PET-MAD-S 1.6 (machine-learned potential) gives Ga<sub>7</sub>P<sub>4</sub>As<sub>3</sub> (R3) (+1% biaxial strain in the (0001) plane) a cell volume per atom of 22 Å³/atom. PBE gives NbZr<sub>2</sub>CN<sub>2</sub> (P3m1) a cell volume per atom of 12 Å³/atom. PBE gives Li<sub>6</sub>PBi (P-6m2) (+0.75% biaxial strain in the (0001) plane) a cell volume per atom of 18 Å³/atom. PBE predicts that L10 MnGa (P4/mmm) has a cell volume per atom of 13 Å³/atom. PET-OMat-S (machine-learned potential) gives TaCoCuAl (P4mm) a cell volume per atom of 13 Å³/atom. PBEsol predicts that NaHgAs3O6 (R3) has a cell volume per atom of 19 Å³/atom. PBE predicts that PbSiGe<sub>2</sub> (P3m1) has a cell volume per atom of 27 Å³/atom. PBEsol gives Zr3HfO8 (Pmm2) (+1% uniaxial strain along [001]) a cell volume per atom of 11 Å³/atom. rVV10 gives Zr2SnMoTe8 (P2/m) (remark: not the ground state) a cell volume per atom of 31 Å³/atom. PET-OMAD-S (machine-learned potential) gives W3MoO12 (I4mm) (-3% biaxial strain in the (001) plane) a cell volume per atom of 14 Å³/atom. PET-OMat-S (machine-learned potential) predicts that AgH<sub>2</sub>N (I-4) (at 2 GPa) has a cell volume per atom of 11 Å³/atom. LDA gives In<sub>4</sub>GaAlAs<sub>6</sub> (Cm) (at 4 GPa) a cell volume per atom of 24 Å³/atom.